DFT results

crystal & system & method & remark & germanium–chlorine bond length [angstrom] & minimum Ge–Ge bond length [angstrom] & largest bond length d(Ge–Ge) [angstrom] & bond length between surface Ge and adsorbate F [angstrom] \\
\hline
Si$_{0.5}$Ge$_{0.5}$(100)-(2×1):Cl with one Cl per dimer atom & surface Ge atom (bonded to Cl and 2 Ge, and to F of the adsorbate; 2.1 Å below the adsorbate-free surface's top heavy atom) beside reacted XeF2 (split into Xe (with no bond to the surface), F (on Ge and Si) and F (on Si)), coverage 0.82 per nm² & r2SCAN+rVV10 & one random arrangement of the alloy; other products may be lower & 2.12 & 2.42 & 2.46 & 2.02 \\